Calculated properties

## clean Si(001)-2×1 with rebonded SB steps, reaction AsH3(g) → AsH2* + H* (dissociative adsorption) at the two atoms of the upper terrace's last dimer (bare Si and bare Si), 4.73 nm² cell
transition-state theory on RPBE//r2SCAN+rVV10 results
remark: r2SCAN+rVV10 missed its lab check on barriers; the steps were kept buckled, though a level form with spins is lower in some methods
log k (base 10, s⁻¹) referenced to the adsorbed state, T = 800 °C: 10.7

## α-cristobalite SiO2(101) with 4.9 single silanols per nm², reaction O-MoCl4* + BEt3 → O-MoEtCl3* + BEt2Cl (ligand swap with a co-reactant; following O-H* + MoCl5 → O-MoCl4* + HCl; the grafted Mo is bonded to one O of the surface), 1.63 nm² cell
transition-state theory on HSE06-D3(BJ)//r2SCAN+rVV10 with a ωB97M-V cluster correction results
remark: not checked against measurements
log k (base 10, s⁻¹) referenced to the adsorbed state, T = 100 °C: -0.2
log k (base 10, s⁻¹) referenced to the adsorbed state, T = 200 °C: 2.1
log k (base 10, s⁻¹) referenced to the adsorbed state, T = 300 °C: 3.6
log k (base 10, s⁻¹) referenced to the adsorbed state, T = 400 °C: 4.6

## otherwise clean Si(001)-(2×1) with all first-layer atoms being Ge, reaction SiCl2* → SiCl* + Cl* (decomposition of an adsorbed fragment; the group's Cl moves to a surface Ge atom that is two bonds from its site) bridging the two atoms of one dimer (Ge and Ge), 2.36 nm² cell
transition-state theory on r2SCAN+rVV10 results
remark: this method missed its lab check on barriers
log10 of the rate constant in s⁻¹ at 400 °C: 5.9
log10 of the rate constant in s⁻¹ at 600 °C: 7.4
log10 of the rate constant in s⁻¹ at 800 °C: 8.3
log10 of the rate constant in s⁻¹ at 1000 °C: 9.0